{"formula": "Zn7Mo15TcO52(PO4)", "sg": "P1", "xc": "DFT (r2SCAN)", "energy of formation [eV per atom]": -1.96}
{"formula": "Al6Mg8Sr2KCsSi2N16 (20-1)", "sg": "P2/m, no. 10", "xc": "DFT (r2SCAN)", "surface energy [J/m²]": 1.30}
{"formula": "Nb2O5", "sg": "Pmmn", "measured": "Nb2O5 (phase not stated): formation enthalpy -463.2 kcal/mol, or -2.869 eV/atom (298 K)", "xc": "r2SCAN+rVV10", "energy of formation [eV per atom]": -2.90}
{"formula": "PbBeMg15Si15As24P8", "sg": "P1, no. 1", "xc": "r2SCANh", "theoretical band gap [eV]": 1.93}
{"formula": "TaZnN2", "sg": "R3m, no. 160", "xc": "DFT (r2SCAN)", "theoretical band gap [eV]": 0.00}
{"formula": "Ni7MgGe4O16", "sg": "R-3m, no. 166", "xc": "hybrid DFT (HSE06)", "remark": "the magnetic order is undecided", "net moment [μB per atom]": 0.07}
{"formula": "HgBeTe2", "sg": "I-42d", "xc": "HSE06 with spin-orbit coupling", "excess of the least direct gap over the band gap by HSE06 with spin-orbit coupling [eV]": 0.00, "narrowing of HSE06's band gap by spin-orbit coupling [eV]": 0.31}
{"formula": "Pt9Y2La (10-14)", "sg": "R-3m, no. 166", "xc": "DFT (r2SCAN)", "work function [eV]": 3.68}
{"formula": "Nb2Mg7O6N3", "sg": "P-3m1, no. 164", "xc": "DFT (r2SCAN)", "energy of formation [eV per atom]": -2.37}
{"formula": "Na3B3C20", "sg": "Pm-3n, no. 223", "xc": "DFT (r2SCAN)", "electrons' distance to the next band at their edge [eV]": 0.16, "holes' least distance to the next band, among the states near their edge [eV]": 0.00, "hole mass in the lightest direction [mₑ]": 1.41, "hole mass in the heaviest direction [mₑ]": 1.41, "distance from the holes' edge to the other spin's [eV]": 0.00, "holes' distance to the next band at their edge [eV]": 0.21}
{"formula": "Sn2Mg3KSb3O15", "sg": "P-3, no. 147", "xc": "r2SCAN+rVV10", "energy of formation [eV per atom]": -2.09}
{"formula": "TiLuSi (001)", "sg": "I4/mmm, no. 139", "xc": "DFT (PBEsol)", "surface energy [J/m²]": 1.09}
{"formula": "Pb3Sr3NaCl13", "sg": "R3, no. 146", "xc": "DFT (r2SCAN)", "theoretical band gap [eV]": 4.62}
{"formula": "ZnRu (0001)", "sg": "R-3m, no. 166", "xc": "DFT (r2SCAN)", "work function [eV]": 4.53}
{"formula": "SnAl2CuSiAs5", "sg": "Cm, no. 8", "case": "neutral copper monovacancy (V_Cu), copper-rich environment", "xc": "DFT (r2SCAN)", "defect formation energy [eV]": 0.65}
{"formula": "Pt2PbSrO6", "sg": "P21/m, no. 11", "xc": "DFT (r2SCAN)", "bulk modulus [GPa]": 81}